## 750 °C-grown Ge_(1−x)Si_x:Ga (x = 50%, Ga concentration 10^19.4 cm⁻³)
r2SCAN results
remark: in holes, at the solubility limit
log10 of the doping limit per cm³: 20.54